Computed values

adsorbate-free c(4×4)β GaAs(001), neutral Al atom on Ga's site, 1.28 nm² surface cell by r²SCAN+rVV10 (remark: this method missed its lab check) => segregation energy from the ninth atomic layer to the third atomic layer (negative if favourable) 0.02 eV, segregation energy from the ninth atomic layer to the fifth atomic layer (negative if favourable) -0.01 eV, segregation energy from the ninth atomic layer to the seventh atomic layer (negative if favourable) 0.00 eV